DFT results

r2SCAN+rVV10 predicts that KVBr₆ (potassium vanadium bromide) in I-4 (remark: without LO-TO splitting) has a maximum zone-center phonon frequency (no LO-TO splitting) of 217 cm^-1. Boltzmann equation in r2SCAN+D4, with Cl's mass set to 79.9 predicts that LuSCl in Pbcn (temperature: 300, mass of: Cl, mass: 79.9) has a directionally averaged κ_L at 300 K from the r2SCAN phonon BTE with one element's mass altered of 3.86 W m-1 K-1, a phonon thermal conductivity κ_ph in the highest-κ direction at 300 K, from the Boltzmann equation with r2SCAN and a modified mass for one element of 5.72 W m-1 K-1, a smallest principal component of the lattice thermal conductivity tensor at 300 K from the Boltzmann transport equation with r²SCAN and a modified mass for one element of 0.26 W m-1 K-1, a lattice thermal conductivity anisotropy κ_max/κ_min at 300 K with one element's mass changed (BTE, r2SCAN) of 21.72, a direction-averaged κ_L at 300 K without isotope scattering (r2SCAN phonon BTE, modified atomic mass for one element) of 3.95 W m-1 K-1 and an average phonon linewidth-to-frequency ratio at 300 K from the r2SCAN Boltzmann transport equation with the mass of one element modified of 2.0 %. r2SCAN+rVV10 predicts that Y4CI5 in C2/m has a net spin moment of 0.00 μB per atom. r2SCAN+D4 gives ZrCl₃ (zirconium chloride) in R-3c a minimum ħω_p over polarizations of 0.09 eV, a −ε′/ε″ (633 nm) of 0.00, a reflectance (633 nm) of 36 % and an integrated solar absorptance A_sol of an optically flat surface of 70 %. DD-RSH-CAM with spin-orbit coupling predicts that NaI₃Br₃ in P1 has a theoretical energy by which the lowest direct gap exceeds the band gap with the DD-RSH-CAM functional of 0.02 eV. r2SCAN+D4 gives ordered Ga₂Ge₀.₅Si₀.₅S₂ in R3m a theoretical minimum direct band gap of 0.94 eV. DFT (r2SCAN) predicts that Mg4ZnO5 in I4/mmm has a cell volume per atom of 9.4 A^3/atom. phonons alone in PBEsol, at 300 K predicts that cubic perovskite BaNbO3 in Pm-3m has a 300 K mean free path of conduction electrons of 18.5 nm. r2SCAN+rVV10 gives TiTaO4 in Cmmm a density ρ of 7.28 g/cm³, a formation energy ΔE_cp relative to the most competing phases of 27 meV/atom, an E_coh per atom of 7.28 eV per atom and a N(E_F) of 0.38 per eV per atom. rev-vdW-DF2 predicts that Sn2TeI2 in R-3m has a cell volume per atom of 37.5 A^3/atom. DFT (r2SCAN) predicts that Ru₂AuAl₃ intermetallic in P4/mmm has an integrated solar absorptance A_sol of an optically flat surface of 45 %, a −ε′/ε″ (300 nm) of 0.00, a reflectance (300 nm) of 38 %, a T_vis (daylight, 10 nm thick film) of 30 %, a reflectance contrast between polarisations at 300 nm of 1 points and a plasma frequency anisotropy ω_p,mid/ω_p,max along the principal axes of 1. DFT (r2SCAN) predicts that AlTaWO₇ (aluminum tantalum tungsten oxide) in R3m has a net spin moment of 0.00 μB per atom.